We ran DFT (PBEsol) on AlN (P6̄m2) (remark: doubtful: the gap is so narrow that the bands may be crossed or inverted) and found that its computed band gap is 0.08 eV. Measurements on AlN (adamantine, P63mc) find a band gap of 6.2 eV (300 K).
We ran DFT (PBEsol) on ScCo4Si (P-6m2) and found that its computed band gap is 0.00 eV.
We ran HSE06@PBE on B-type Y₂O₃ and found that its computed band gap is 5.76 eV. Measurements on Y2O3 (Ia-3) find a band gap of 5.6 eV (approximate).
When ordered Sc₀.₂₅Al₀.₇₅N (Pm) is calculated with mBJ, the computed band gap is 4.74 eV.